{"compound": "Co2TmGe2", "space_group": "I4/mmm", "method": "r2SCAN", "Ge 4p PDOS per atom integrated over occupied states": 3.1, "Ge 4p-band center vs. EF (occupied states) [eV]": -3.89}
{"compound": "In3AgPd2Mg3", "space_group": "P-62m", "method": "r2SCAN", "Pd 4d PDOS per atom integrated over occupied states": 9.5, "Pd 4d-band center vs. EF (occupied states) [eV]": -3.00, "Ag 4d PDOS per atom integrated over occupied states": 9.8, "Ag 4d-band center vs. EF (occupied states) [eV]": -5.64, "In 5s PDOS per atom integrated over occupied states": 1.4, "In 5s-band center vs. EF (occupied states) [eV]": -5.77}
{"compound": "In2ZnSr", "space_group": "Cmcm", "method": "r2SCAN", "Zn 3d PDOS per atom integrated over occupied states": 10, "Zn 3d-band center vs. EF (occupied states) [eV]": -7.71, "In 5s PDOS per atom integrated over occupied states": 1.5, "In 5s-band center vs. EF (occupied states) [eV]": -5.42, "In 5p PDOS per atom integrated over occupied states": 2.7, "In 5p-band center vs. EF (occupied states) [eV]": -2.58}
{"compound": "PtRhYCa", "space_group": "F-43m", "method": "r2SCAN", "Y 4d PDOS per atom integrated over occupied states": 2.1, "Y 4d-band center vs. EF (occupied states) [eV]": -2.61, "Rh 4d PDOS per atom integrated over occupied states": 8.7, "Rh 4d-band center vs. EF (occupied states) [eV]": -1.87, "Pt 5d PDOS per atom integrated over occupied states": 9.2, "Pt 5d-band center vs. EF (occupied states) [eV]": -3.34}
{"compound": "PtNi2", "space_group": "Immm", "method": "r2SCAN", "Ni 3d PDOS per atom integrated over occupied states": 8.8, "Ni 3d-band center vs. EF (occupied states) [eV]": -2.18, "Pt 5d PDOS per atom integrated over occupied states": 9.0, "Pt 5d-band center vs. EF (occupied states) [eV]": -3.96}
{"compound": "C6H4N6O8Pb3", "space_group": "C2/c", "method": "r2SCAN+rVV10", "Pb 6s PDOS per atom integrated over occupied states": 1.9, "occupied Pb 6s band centre relative to the VBM [eV]": -5.35, "Pb 6p PDOS per atom integrated over occupied states": 1.0, "occupied Pb 6p band centre relative to the VBM [eV]": -3.18, "C 2p PDOS per atom integrated over occupied states": 1.8, "occupied C 2p band centre relative to the VBM [eV]": -6.91}
{"compound": "Bi2BaO5", "space_group": "Cmcm", "method": "r2SCAN", "Ba 5p PDOS per atom integrated over occupied states": 5.9, "Ba 5p-band center vs. EF (occupied states) [eV]": -11.77, "Bi 6s PDOS per atom integrated over occupied states": 1.4, "Bi 6s-band center vs. EF (occupied states) [eV]": -9.06, "Bi 6p PDOS per atom integrated over occupied states": 1.2, "Bi 6p-band center vs. EF (occupied states) [eV]": -4.63}
{"compound": "Sc4CO2N", "space_group": "I4/mmm", "method": "r2SCAN", "N 2p PDOS per atom integrated over occupied states": 4.3, "N 2p-band center vs. EF (occupied states) [eV]": -4.05}